First-principles data

[r²SCAN] BiScO4 (P2/c): electronic part of the relative permittivity at the r²SCAN level = 5.45
[an independent-particle absorption spectrum (r²SCAN, shifted to HSE06's gap)] Si3F10 (P21): calculated offset of the absorption edge above Eg = 0.05 eV, Δn(589 nm) = 0.025, refractive index n (λ = 589 nm) = 1.30
[r²SCAN] zinc-blende BP (F-43m), temperature: 300: lattice contribution to the c-axis thermal conductivity at 300 K from Boltzmann transport theory at the r2SCAN level = 469.38 W/m·K; vs observed: thermal conductivity = 490 W/(m K)
[r²SCAN+U, Reuss's bound at 300 K] actinium copper oxide (Ac2Cu2O5) (Pbam, no. 55): bulk modulus at 300 K (Reuss average, r2SCAN+U) = 128.7 GPa
[r²SCAN] Be2SiO4 (I-42d), temperature: 300: largest eigenvalue of κ_lat (r2SCAN, phonon BTE, T = 300 K) = 85.64 W/m·K, isotopically pure average lattice thermal conductivity at 300 K (r2SCAN, BTE) = 86.28 W/m·K, fractional four-phonon contribution to the inverse lifetime of heat-carrying phonons at 300 K from Boltzmann transport theory at the r2SCAN level = 1.9 %, phonon mean free path at 50% cumulative lattice thermal conductivity at 300 K (BTE, r2SCAN) = 124.9 nm, lattice thermal conductivity κa at 300 K from r2SCAN BTE calculations = 85.64 W/m·K, κ_lat,b (300 K, BTE, r2SCAN) = 85.64 W/m·K
[r²SCAN] YNbO4 (P2/c): net magnetization = 0.0 Bohr magnetons per atom
[r²SCAN] MgZr(BO3)2 (R-3, no. 148): theoretical density = 3.91 g/cm^3, energy above the lowest-energy combination of other phases = 16 meV per atom, cohesive energy = 6.72 eV per atom
[a photodiode's simulation (drift-diffusion, with HSE06's gap and AMSET on r²SCAN's bands)] Bi2MgO2F4 (P21/c, no. 14), wavelength: 248, thickness: 2000, diameter: 80, bias: 5, gap: HSE06, bands: semilocal: photodetector bandwidth = 0.76 GHz, photodiode quantum efficiency (QE) at 248 nm = 99 %, η × f_3dB = 0.75 GHz, J_sat = 256.0 A/cm²